formula, space group, system, method, remark, result
In3Al2P4Sb, "R3m, #160", +3% biaxial strain in the (0001) plane, GGA-PBEsol, -, volume 26.0 Å³ per atom
CaTl2I4, C2/m, -1.2% uniaxial strain along [010], HISS, -, calculated smallest direct gap 3.759 eV
ZrTiGe2O8, Immm, -, r²SCAN, without LO-TO splitting, highest zone-center phonon 832 cm⁻¹
Na4Hg4Te3Se, "Cm, #8", -, GGA-PBEsol, doubtful, mean electronic relative permittivity 8.667; long-wavelength refractive index (mean over directions) 2.944
Al2C, "P6_3/mmc, #194", -, HSE12+SOC, -, calculated band gap 0.60 eV
Ga4AlP5, R3m, -, GFN1-xTB (tight binding), -, volume 22.3 Å³ per atom
Hg2Mg4SeTe5, P3m1, +0.8% uniaxial strain along [11-20], PET-OMat-S (machine-learned potential), -, lowest optical phonon at the zone centre (negative if imaginary) 15.77 cm⁻¹
WTe2 (tungsten ditelluride), "P-6m2, #187", -, rVV10, -, volume 27.4 Å³ per atom